r2SCAN meta-GGA predicts that monoclinic Cs6RbKAu4P4 (Cm) has a cell volume per atom of 34.0 Å3/atom.